First-principles data

Q: What does DFT-r2SCAN give for an O atom (bonded to 2 In, 1 Ga and 1 Zn; 3.78 Å from the defect) at interstitial H (charge -1; as H on metal; nearest metals Zn at 1.8 Å, In at 1.9 Å, Zn at 2.9 Å, Ga at 3.0 Å and Zn at 3.2 Å) in amorphous InGaZnO_x (In/Ga/Zn molar ratio 1/1/2) (remark: such values missed their lab check; a learned potential made the glass; usually not the lowest form at this charge; the sign means little, as η is near 1)?
A: The quadrupole coupling C_Q of ¹⁷O is -3.48 MHz and the field-gradient asymmetry η is 0.98.